{"compound": "K2Mg3Cl8", "space_group": "C2/m", "method": "r2SCAN+rVV10", "calculated minimum direct energy gap [eV]": 5.81}
{"compound": "Li6CrBr8", "space_group": "#139", "method": "HSE06 hybrid DFT", "calculated minimum direct energy gap [eV]": 2.73}
{"compound": "Cs2RbInBi2", "space_group": "#72", "method": "HSE06 hybrid DFT", "calculated minimum direct energy gap [eV]": 0.81, "bandgap calculated with spin–orbit coupling (SOC) [eV]": 0.26, "calculated min. direct gap (incl. SOC) [eV]": 0.33}
{"compound": "La2AlVO6", "space_group": "#14", "method": "HSE06 hybrid DFT", "calculated minimum direct energy gap [eV]": 2.77}
{"compound": "Na(H2S)(SeH)", "space_group": "C2/m", "method": "HSE06 hybrid DFT", "calculated minimum direct energy gap [eV]": 4.06, "bandgap calculated with spin–orbit coupling (SOC) [eV]": 4.02}
{"compound": "CaBr2·6H2O", "space_group": "#150", "method": "HSE06 hybrid DFT", "calculated minimum direct energy gap [eV]": 5.37, "bandgap calculated with spin–orbit coupling (SOC) [eV]": 5.33}
{"compound": "BaAg2VSeS3", "space_group": "P1", "method": "HSE06 hybrid DFT", "calculated minimum direct energy gap [eV]": 0.38}
{"compound": "C3H6AuIN2S", "space_group": "#14", "method": "HSE06 hybrid DFT", "calculated minimum direct energy gap [eV]": 3.62, "bandgap calculated with spin–orbit coupling (SOC) [eV]": 3.39, "calculated min. direct gap (incl. SOC) [eV]": 3.42}
{"compound": "TmAcWO6", "space_group": "#149", "method": "HSE06 hybrid DFT", "remark": "4f levels left out", "calculated minimum direct energy gap [eV]": 4.70, "bandgap calculated with spin–orbit coupling (SOC) [eV]": 4.57, "calculated min. direct gap (incl. SOC) [eV]": 4.57}
{"compound": "PbCu2MnCl8", "space_group": "P-1", "method": "HSE06 hybrid DFT", "calculated minimum direct energy gap [eV]": 0.31}
{"compound": "Ba2BiV3O11", "space_group": "#14", "method": "HSE06 hybrid DFT", "calculated minimum direct energy gap [eV]": 4.53, "bandgap calculated with spin–orbit coupling (SOC) [eV]": 4.30, "calculated min. direct gap (incl. SOC) [eV]": 4.32}
{"compound": "Na2GeTeS4", "space_group": "#82", "method": "HSE06 hybrid DFT", "calculated minimum direct energy gap [eV]": 2.72, "bandgap calculated with spin–orbit coupling (SOC) [eV]": 2.58, "calculated min. direct gap (incl. SOC) [eV]": 2.64}
{"compound": "CsRb2Ca2F7", "space_group": "#139", "method": "HSE06 hybrid DFT", "calculated minimum direct energy gap [eV]": 8.34, "bandgap calculated with spin–orbit coupling (SOC) [eV]": 8.26}
{"compound": "AgMgCr2O8", "space_group": "C2/m", "method": "HSE06 hybrid DFT", "calculated minimum direct energy gap [eV]": 1.96}
{"compound": "Cs2CaGeBr6", "space_group": "#225", "method": "HSE06 hybrid DFT", "calculated minimum direct energy gap [eV]": 4.05, "bandgap calculated with spin–orbit coupling (SOC) [eV]": 4.01}
{"compound": "Cr4GeS8", "space_group": "F-43m", "method": "HSE06 hybrid DFT", "calculated minimum direct energy gap [eV]": 0.86}
{"compound": "K3In(AsO4)2", "space_group": "#12", "method": "HSE06 hybrid DFT", "calculated minimum direct energy gap [eV]": 4.94, "bandgap calculated with spin–orbit coupling (SOC) [eV]": 4.62}
{"compound": "KSrScBr6", "space_group": "P-31c", "method": "HSE06 hybrid DFT", "calculated minimum direct energy gap [eV]": 4.79, "bandgap calculated with spin–orbit coupling (SOC) [eV]": 4.66}
{"compound": "Li3LuS3", "space_group": "#148", "method": "HSE06 hybrid DFT", "calculated minimum direct energy gap [eV]": 4.54, "bandgap calculated with spin–orbit coupling (SOC) [eV]": 4.11}
{"compound": "TlScIn2Br6", "space_group": "R-3", "method": "HSE06 hybrid DFT", "calculated minimum direct energy gap [eV]": 3.24, "bandgap calculated with spin–orbit coupling (SOC) [eV]": 3.14, "calculated min. direct gap (incl. SOC) [eV]": 3.14}
{"compound": "ordered LiMg0.5Cd0.5As", "space_group": "#115", "method": "HSE06 hybrid DFT", "calculated minimum direct energy gap [eV]": 1.56, "bandgap calculated with spin–orbit coupling (SOC) [eV]": 1.47}
{"compound": "K2PaSb2Se6", "space_group": "#12", "method": "HSE06 hybrid DFT", "calculated minimum direct energy gap [eV]": 2.10}
{"compound": "BaNiZrS3", "space_group": "#63", "method": "HSE06 hybrid DFT", "calculated minimum direct energy gap [eV]": 0.31, "bandgap calculated with spin–orbit coupling (SOC) [eV]": 0.31, "calculated min. direct gap (incl. SOC) [eV]": 0.31}
{"compound": "Tb2O3", "space_group": "Ia-3", "method": "HSE06 hybrid DFT", "remark": "4f levels left out", "calculated minimum direct energy gap [eV]": 5.46, "experiment": "band gap = 3.7 eV"}